Crystal	Symmetry	Case	Theory	Cleavage energy [J/m²]
ZrSnS4	No. 10	isolated sheet, 1L	r2SCAN+D3(BJ)	0.30
SnPtSSe3	No. 6	isolated sheet, thickness of 4 layers	PBE+D3(BJ)	0.52
tungsten disulfide (WS2)	No. 194	isolated sheet, thickness of 3 layers	DFT-LDA	0.20
CdCl2	R-3m	sheet, 4 layers	DFT-LDA	0.17